First-principles data

[r2SCAN meta-GGA] Fe3Ge in Fm-3m: centre wavenumber of the strongest Raman band = 207 cm-1
[r2SCAN meta-GGA] HfTi2N in Cmmm, no. 65: average linear thermal expansion coefficient at 300 K = 5.9 ppm/K, mean αL (300–1000 K) = 6.7 ppm/K, fully quasi-harmonic thermal expansion coefficient at 300 K = 6.1 ppm/K, mean Gruneisen coefficient γ(300 K) = 1.18, thermal pressure slope αV·KT at 300 K = 2.8 MPa/K, zero-point volume expansion = 0.45 % of volume
[r2SCAN meta-GGA] TlBS3 in P2_1/c, no. 14: static εr = 19.6
[r2SCAN+rVV10] ordered Ba0.8Sr0.2Te in R-3m, no. 166: specific heat at constant volume at 298 K = 0.193 J/g·K
[r2SCAN+SOC] SrCu2O2 in I4_1/amd, no. 141, holes: Seebeck coefficient at 600 K and a carrier concentration of 1e+18 cm⁻³ = 749 μV/K, Seebeck coefficient at 600 K and a carrier concentration of 1e+19 cm⁻³ = 551 μV/K, Seebeck coefficient at 600 K and a carrier concentration of 1e+20 cm⁻³ = 354 μV/K, Seebeck coefficient at 600 K and a carrier concentration of 1e+21 cm⁻³ = 169 μV/K
[HSE06+SOC] Bi7O5F11 in C2, holes (remark: The holes are so heavy that they may hop rather than move in bands, which the calculation assumes): Seebeck coefficient at 600 K and a carrier concentration of 1e+18 cm⁻³ = 780 μV/K, Seebeck coefficient at 600 K and a carrier concentration of 1e+19 cm⁻³ = 582 μV/K, Seebeck coefficient at 600 K and a carrier concentration of 1e+20 cm⁻³ = 383 μV/K, Seebeck coefficient at 600 K and a carrier concentration of 1e+21 cm⁻³ = 178 μV/K
[r2SCAN meta-GGA] Co8Ir in I4/mmm, no. 139 (remark: without LO-TO splitting): top zone-centre optical mode = 279 cm-1
[r2SCAN meta-GGA] brannerite-type MgV2O6, at T = 600 K: κph = 3.2 W m⁻¹ K⁻¹, isotopically pure κph = 3.2 W m⁻¹ K⁻¹, κ_lat (grain size 100 nm) = 3.0 W m⁻¹ K⁻¹, lattice thermal diffusivity αL = 0.95 mm²/s, CV = 3.32 MJ/(m³ K), anharmonic phonon linewidth as a percentage of phonon frequency (weighted by heat capacity) = 7.2